Simulation summary

At the MACE-MPA-0 (machine-learned potential) level, HgSn3S4 (space group R-3m) shows an average volume per atom of 24.0 Å³ per atom. According to vdW-DF-cx, monoclinic Zr3CN2 (space group C2/m) has an average volume per atom of 12.3 Å³ per atom. According to DFT-r2SCAN, hexagonal Ta2Zr3Si3 (space group P63/mcm) has an average volume per atom of 17.8 Å³ per atom. At the optB88-vdW level, rhombohedral Zr4HfN5 (space group R-3m) shows an average volume per atom of 12.1 Å³ per atom. According to DFT-r2SCAN, WGeSi2O8 (space group P3m1) has an average volume per atom of 20.3 Å³ per atom. According to PET-MAD-S 1.6+D3(BJ) (machine-learned potential), trigonal TiSnSSe3 (space group P3m1) has an average volume per atom of 23.3 Å³ per atom. At the PET-OMat-S (machine-learned potential) level, cubic Fe2CoO4 (space group Fd-3m) (10 GPa) shows an average volume per atom of 9.7 Å³ per atom. At the PBE+D3(BJ) level, orthorhombic MoW3S8 (space group Imm2) shows an average volume per atom of 17.4 Å³ per atom. According to PBE+U, GdVB4 (space group Pbam) has an average volume per atom of 10.2 Å³ per atom. At the DFT (LDA) level, tetragonal ZnCuO2 (space group P-4m2) shows an average volume per atom of 11.2 Å³ per atom. At the DFT-r2SCAN level, Hf8C3N3 (space group Cm) (Cm order with 50% unlike pairs) shows an average volume per atom of 13.6 Å³ per atom. At the DFT-r2SCAN level, hexagonal Ga2Sr (space group P6/mmm) (uniaxial strain ε = +1.6% along [1-100]) shows an average volume per atom of 26.1 Å³ per atom.